Formula, Symmetry, Functional, "E_inv (HSE06, negative for inverted bands) [eV]", HSE06+SOC band gap [eV], HSE06 topological band gap [eV]
rhombohedral Sb, R-3m, HSE06 with spin-orbit coupling, -1.65, 0.00, 0.00
NaYCu2P2, P-3m1, HSE06 with spin-orbit coupling, 1.19, 0.00, 0.00
Li3 P2 Sc1, "P-3m1, #164", HSE06 with spin-orbit coupling, 1.62, 0.43, 0.00